Simulation summary

At the MGGAC level, Au5Ag2Al(100) surface in No. 55 (5.6 Å thick film) shows a WF of 4.5 eV.
According to r2SCAN+SOC, Sc substituting for Y (16-fold site) in Y3Cu7Zn2 in C2/m (1 in 9) (remark: doubtful: it includes the strain energy of another functional's geometry) has a substitution energy of -0.1 eV.